Simulation summary

Compound  Space group  Theory  Remark  Result
KNaNpO3  Pmma, orthorhombic  r2SCAN  -  largest local moment 2.26 μB; saturation magnetic polarisation J_s 0.00 T; magnitude of the spin polarization at the Fermi level 0.00 %; magnetic energy difference ΔE = E_other − E_FM (lowest-energy other order) -24 meV per magnetic atom
AlFe2  P-3m1, trigonal  r2SCAN+rVV10  -  largest local moment 2.69 μB; saturation magnetic polarisation J_s 1.51 T; magnitude of the spin polarization at the Fermi level 60 %; magnetic energy difference ΔE = E_other − E_FM (lowest-energy other order) 38.2 meV per magnetic atom
RuV2O5  P2/c  r2SCAN+U  the magnetic order is undecided  largest local moment 1.50 μB; magnetic energy difference ΔE = E_other − E_FM (lowest-energy other order) 1 meV per magnetic atom
GaIrMn4Rh2  I-4m2, tetragonal  r2SCAN  -  largest local moment 3.76 μB; saturation magnetic polarisation J_s 0.00 T; magnitude of the spin polarization at the Fermi level 0.00 %; magnetic energy difference ΔE = E_other − E_FM (lowest-energy other order) -228 meV per magnetic atom